First-principles data

Task: estimate the r2SCAN meta-GGA result for MgTeO3 (space group Pnma).
Answer: average electron effective mass 0.93 m_e

Task: estimate the r2SCAN+rVV10 result for monoclinic ThSrK2Te4 (space group P2/m, #10).
Answer: average electron effective mass 0.76 m_e

Q: What does r2SCAN meta-GGA give for orthorhombic GaMgYS4 (space group Imma, #74)?
A: The average electron effective mass is 0.24 m_e.

Task: estimate the r2SCAN meta-GGA result for CaCrO4 (space group Cmcm).
Answer: average electron effective mass 4.90 m_e

Task: estimate the r2SCAN+rVV10 result for rhombohedral In7S10 (space group R32, #155).
Answer: average electron effective mass 0.31 m_e

Task: estimate the r2SCAN meta-GGA result for orthorhombic PbAsO2F (space group Cmcm, #63).
Answer: average electron effective mass 0.52 m_e

Task: estimate the r2SCAN meta-GGA result for orthorhombic AlAsTe (space group Pca21, #29).
Answer: average electron effective mass 0.28 m_e

Q: What does r2SCAN meta-GGA give for CdZnSi2P4 (space group I-4)?
A: The average electron effective mass is 0.43 m_e.

Q: What does r2SCAN+rVV10 give for monoclinic CrIn2GeSe6 (space group C2/c, #15)?
A: The average electron effective mass is 1.70 m_e.

Task: estimate the r2SCAN+rVV10 result for Ba3U2SnS9 (space group P-3m1).
Answer: average electron effective mass 9.30 m_e

Task: estimate the r2SCAN meta-GGA result for monoclinic PuY2Li3S6 (space group C2/m, #12).
Answer: average electron effective mass 10.00 m_e

Task: estimate the r2SCAN+rVV10 result for trigonal RhAgK2Br6 (space group P-3m1, #164).
Answer: average electron effective mass 1.00 m_e

Task: estimate the r2SCAN+rVV10 result for rhombohedral PrCsS2 (space group R-3m, #166).
Answer: average electron effective mass 0.51 m_e

Task: estimate the r2SCAN meta-GGA result for Cs3AlO3 (space group P21/c).
Answer: average electron effective mass 0.51 m_e

Task: estimate the r2SCAN+rVV10 result for triclinic RuC4O4F6 (space group P-1, #2).
Answer: average electron effective mass 11.00 m_e

Q: What does r2SCAN meta-GGA give for cubic WTbSrKO6 (space group F-43m, #216)?
A: The average electron effective mass is 0.68 m_e.

Q: What does r2SCAN+rVV10 give for monoclinic IrGdBr6 (space group C2, #5)?
A: The average electron effective mass is 2.20 m_e.

Q: What does r2SCAN+U+rVV10 give for NiO2 (space group R-3m)?
A: The average electron effective mass is 1.10 m_e.

Q: What does r2SCAN+U give for rhombohedral CeCrB2O6 (space group R-3, #148)?
A: The average electron effective mass is 3.60 m_e.

Task: estimate the r2SCAN meta-GGA result for orthorhombic ZnBaF4 (space group Pnma, #62).
Answer: average electron effective mass 0.54 m_e

Task: estimate the r2SCAN meta-GGA result for Na4Cd3PuO8 (space group R-3m).
Answer: average electron effective mass 8.30 m_e

Q: What does r2SCAN+rVV10 give for monoclinic HI (space group C2/c, #15)?
A: The average electron effective mass is 0.54 m_e.

Task: estimate the r2SCAN meta-GGA result for ZnMoO4 (space group P2/c).
Answer: average electron effective mass 1.30 m_e

Q: What does r2SCAN meta-GGA give for tetragonal LiRbTeO4 (space group I-4, #82)?
A: The average electron effective mass is 0.73 m_e.